DFT results

[MS1] Ca2LaInSeS3 [No. 6]: Ca2LaInSe4–Ca2LaInS4 mixing energy (P2/m endmembers as reference) = 0.514 meV atom⁻¹
[MS1] Ca2LaInSe2S2 [No. 10]: Ca2LaInSe4–Ca2LaInS4 mixing energy (P2/m endmembers as reference) = 7.200 meV atom⁻¹